First-principles data

Lu₂NiZn [Fm3̄m, no. 225]
functional: DFT (r2SCAN)
mean free path of electrons at 300 K: 6.242 nm

NbW₂Mo [Fm3̄m, no. 225]
functional: DFT (r2SCAN)
mean free path of electrons at 300 K: 17.81 nm

Ta2WRu [Fm-3m]
functional: DFT (r2SCAN)
mean free path of electrons at 300 K: 35.08 nm

CaAl₂La [Fm3̄m, no. 225]
functional: DFT (r2SCAN)
mean free path of electrons at 300 K: 3.250 nm

ZrIn6 [Fm-3m]
functional: DFT (r2SCAN)
mean free path of electrons at 300 K: 3.757 nm

ZrTiB4 [P6/mmm], 1 + 1 superlattice
functional: DFT-PBEsol
mean free path of electrons at 300 K: 44.60 nm

AlB2-type HfB₂ [P6/mmm, no. 191]
functional: DFT (r2SCAN)
mean free path of electrons at 300 K: 45.80 nm

NbMo2 [Fd-3m]
functional: DFT (r2SCAN)
remark: doubtful
mean free path of electrons at 300 K: 0.982 nm

Zr3Ga [Pm-3m]
functional: DFT-PBEsol
mean free path of electrons at 300 K: 4.954 nm

ZrNbRu2 [Fm-3m]
functional: DFT-PBEsol
mean free path of electrons at 300 K: 3.054 nm

Zr₃Ir₂NiZnAl₂ [Amm2, no. 38], at the lattice parameters of Ti₃Ir₂NiZnAl₂
functional: DFT-PBEsol
mean free path of electrons at 300 K: 4.741 nm

NbTa₂Mo [Fm3̄m, no. 225]
functional: DFT (r2SCAN)
mean free path of electrons at 300 K: 4.939 nm